DFT results

the surface reaction Ir(hfac)(CO)2* -> Ir(CF3C(O)CC(CF3)O)(CO)2* + H* over the (211) facet of Ir precovered with 7.7 O per nm² (1.82 nm² cell, hfac: hexafluoroacetylacetonate) was studied in harmonic transition-state theory on rev-vdW-DF2 (remark: this method missed its lab check on clean surfaces' barriers; the barrier may be far too high, as the path may not begin at the reactant's lowest pose; may be too fast, as any rise to the separated fragments isn't counted), where its log10(k1/s⁻¹), forward step, T = 200 °C equals -15.0, its log10(k1/s⁻¹), forward step, T = 300 °C equals -10.2, its log10(k1/s⁻¹), forward step, T = 400 °C equals -6.9 and its log10 of the probability of reaction per impinging gas molecule at 300 °C, provided the layer does not block it equals -17.3. the reaction Al(N(CH3)2)F* → Al(N(CH3)2)* + F* on Al-terminated NiAl(100) was studied in harmonic transition-state theory on r²SCAN+rVV10//rev-vdW-DF2 (remark: the same calculation in rev-vdW-DF2 missed its lab check on barriers), where its log10(k1/s⁻¹), forward step, T = 200 °C equals 5.8, its log10(k1/s⁻¹), forward step, T = 300 °C equals 6.9, its log10(k1/s⁻¹), forward step, T = 400 °C equals 7.7 and its log10 of the site-normalized backward rate constant in s⁻¹ at unit coverages, 300 °C equals 6.7. the reaction SiCl4* → SiCl3* + Cl* on Si-terminated C54-TiSi2(111) precovered with 3.3 (Cp) per nm² (slab cell with a surface area of 1.82 nm²) was studied in harmonic transition-state theory on RPBE//rev-vdW-DF2 (remark: may be too fast, as any rise to the separated fragments isn't counted; the reactant is unbound in this method, so this means little), where its log10(k1/s⁻¹), forward step, T = 200 °C equals -6.8, its log10(k1/s⁻¹), forward step, T = 300 °C equals -3.3 and its log10(k1/s⁻¹), forward step, T = 400 °C equals -0.8. CH3CH2OH* → CH3CH2O* + H* on Ru(0001) precovered with 1.3 dmpd nm⁻² (1.59 nm² cell, dmpd: 2,4-dimethylpentadienyl) was studied in harmonic transition-state theory on RPBE//rev-vdW-DF2 (remark: the reactant is unbound in this method, so this means little), where its log10(k1/s⁻¹), forward step, T = 200 °C equals 7.4, its log10(k1/s⁻¹), forward step, T = 300 °C equals 8.4 and its log10(k1/s⁻¹), forward step, T = 400 °C equals 9.1. the step Ni(CH3)Cl* + H* → NiCl* + CH4* on Ni2Al3(10-11) with Al termination was studied in harmonic transition-state theory on RPBE//rev-vdW-DF2 (remark: the saddle is only one stage's, and another may be higher; DFT didn't follow the whole path), where its log₁₀(k1/s⁻¹), forward step, per site with θ = 1 for each adsorbed reactant, T = 200 °C equals 0.8, its log₁₀(k1/s⁻¹), forward step, per site with θ = 1 for each adsorbed reactant, T = 300 °C equals 3.0, its log₁₀(k1/s⁻¹), forward step, per site with θ = 1 for each adsorbed reactant, T = 400 °C equals 4.5 and its log10 of the site-normalized backward rate constant in s⁻¹ at unit coverages, 300 °C equals 0.2. Within harmonic transition-state theory on rev-vdW-DF2, CH2OH(a) → CHOH(a) + H(a) on HfN(100)-Hf/N (remark: this method missed its lab check on barriers) is found to have a log10(k1/s⁻¹), forward step, T = 200 °C of -2.5, a log10(k1/s⁻¹), forward step, T = 300 °C of 0.2, a log10(k1/s⁻¹), forward step, T = 400 °C of 2.1 and a log10 of the site-normalized backward rate constant in s⁻¹ at unit coverages, 300 °C of 8.2. the reaction H2O* → OH* + H* on Mo(321) precovered with 2.4 (Cp) per nm² (1.67 nm² cell) was studied in harmonic transition-state theory on rev-vdW-DF2 (remark: this method missed its lab check on clean surfaces' barriers; the layer has a lower arrangement that the search missed), where its log10(k1/s⁻¹), forward step, T = 200 °C equals 10.7, its log10(k1/s⁻¹), forward step, T = 300 °C equals 11.1 and its log10(k1/s⁻¹), forward step, T = 400 °C equals 11.4. AlH(CH3)2* → Al(CH3)2* + H* on Al3Ti(110), Al-terminated, 3.6 CH3CH(CH3)O nm⁻² precoverage (slab cell with a surface area of 1.4 nm²) was studied in harmonic transition-state theory on r²SCAN+rVV10//rev-vdW-DF2 (remark: the same calculation in rev-vdW-DF2 missed its lab check on clean surfaces' barriers; the layer rearranges into a higher form than its reference, and a lower one may exist; an adsorbed state may be short-lived; the barrier may be too low, as DFT didn't follow the whole path), where its log10(k1/s⁻¹), forward step, T = 200 °C equals 6.9, its log10(k1/s⁻¹), forward step, T = 300 °C equals 8.1, its log10(k1/s⁻¹), forward step, T = 400 °C equals 9.0 and its log10 of the site-normalized backward rate constant in s⁻¹ at unit coverages, 300 °C equals -0.6. adsorbed MoF5 reacting with adsorbed Si to give adsorbed MoF4 plus adsorbed SiF on the Si-terminated (110) surface of Mo3Si precovered with 8.9 Si per nm² (slab cell with a surface area of 1.35 nm²) was studied in harmonic transition-state theory on rev-vdW-DF2 (remark: this method missed its lab check on clean surfaces' barriers; only an estimate, as no saddle converged; may be too fast, as any rise to the separated fragments isn't counted), where its log₁₀(k1/s⁻¹), forward step, per site with θ = 1 for each adsorbed reactant, T = 200 °C equals 9.8, its log₁₀(k1/s⁻¹), forward step, per site with θ = 1 for each adsorbed reactant, T = 300 °C equals 10.5 and its log₁₀(k1/s⁻¹), forward step, per site with θ = 1 for each adsorbed reactant, T = 400 °C equals 10.9. Within harmonic transition-state theory on rev-vdW-DF2, the reaction CHCC* → CCC* + H* on Al/Cu-terminated θ-CuAl2(101) (remark: this method missed its lab check on barriers; the surface itself rearranges) is found to have a log10(k1/s⁻¹), forward step, T = 200 °C of -3.1, a log10(k1/s⁻¹), forward step, T = 300 °C of -0.3, a log10(k1/s⁻¹), forward step, T = 400 °C of 1.7 and a log10 of the site-normalized backward rate constant in s⁻¹ at unit coverages, 300 °C of 5.0. the surface reaction Al(acac)(ads) → Al(ads) + acac(ads) on Rh(100) (acac: acetylacetonate) was studied in harmonic transition-state theory on r²SCAN+rVV10//rev-vdW-DF2 (remark: the same calculation in rev-vdW-DF2 missed its lab check on barriers; DFT didn't follow the whole path), where its log10(k1/s⁻¹), forward step, T = 200 °C equals -0.4, its log10(k1/s⁻¹), forward step, T = 300 °C equals 2.0, its log10(k1/s⁻¹), forward step, T = 400 °C equals 3.7 and its log10 of the site-normalized backward rate constant in s⁻¹ at unit coverages, 300 °C equals 7.3. the reaction Pt(CH3)3(Cp)* → Pt(cyclo[CCHCHCHCH])(CH3)3* + H* on Si-terminated PtSi(011) (axes b < a < c) precovered with 15.8 Si per nm² (slab cell with a surface area of 1.58 nm²) was studied in harmonic transition-state theory on rev-vdW-DF2 (remark: this method missed its lab check on clean surfaces' barriers; the search may have missed a lower arrangement of the layer; the barrier may be far too high, as the top wasn't joined to the reactant; no saddle, as the path falls straight to the products; may be too fast, as any rise to the separated fragments isn't counted), where its log10(k1/s⁻¹), forward step, T = 200 °C equals 6.5, its log10(k1/s⁻¹), forward step, T = 300 °C equals 7.5, its log10(k1/s⁻¹), forward step, T = 400 °C equals 8.3 and its log10 of the reactive sticking coefficient at 300 °C equals -5.3. the reaction Al(CH3CH(CH2)CH3)Cl* → Al(CH3CH(CH2)CH3)* + Cl* on Al/Cu-terminated η2-CuAl(001) (axes b < c < a) was studied in harmonic transition-state theory on rev-vdW-DF2 (remark: this method missed its lab check on barriers), where its log10(k1/s⁻¹), forward step, T = 200 °C equals 7.6, its log10(k1/s⁻¹), forward step, T = 300 °C equals 8.5, its log10(k1/s⁻¹), forward step, T = 400 °C equals 9.1 and its log10 of the site-normalized backward rate constant in s⁻¹ at unit coverages, 300 °C equals 9.1. the reaction (Cp)* → cyclo[CCHCHCHCH]* + H* on Sc/Si-terminated ScSi(010) (axes c < a < b) was studied in harmonic transition-state theory on RPBE//rev-vdW-DF2, where its log10(k1/s⁻¹), forward step, T = 200 °C equals -4.1, its log10(k1/s⁻¹), forward step, T = 300 °C equals -1.2, its log10(k1/s⁻¹), forward step, T = 400 °C equals 0.8 and its log10 of the site-normalized backward rate constant in s⁻¹ at unit coverages, 300 °C equals 2.2. Within harmonic transition-state theory on RPBE//rev-vdW-DF2, the RuF5* → RuF4* + F* elementary reaction on Al-terminated RuAl ((100) facet) with an F precoverage of 11.2 per nm² (slab cell with a surface area of 1.07 nm²) (remark: the surface itself rearranges; the layer rearranges into a higher form than its reference, and a lower one may exist) is found to have a log10(k1/s⁻¹), forward step, T = 200 °C of 5.8, a log10(k1/s⁻¹), forward step, T = 300 °C of 7.1, a log10(k1/s⁻¹), forward step, T = 400 °C of 8.0 and a log10 of the site-normalized backward rate constant in s⁻¹ at unit coverages, 300 °C of -2.0. the reaction SiH3* → SiH2* + H* on Si-terminated IrSi(011) (axes b < a < c) precovered with 15.3 Si per nm² (1.57 nm² cell) was studied in harmonic transition-state theory on rev-vdW-DF2 (remark: this method missed its lab check on clean surfaces' barriers; the layer is metastable), where its log10(k1/s⁻¹), forward step, T = 200 °C equals 4.6, its log10(k1/s⁻¹), forward step, T = 300 °C equals 6.0 and its log10(k1/s⁻¹), forward step, T = 400 °C equals 7.0.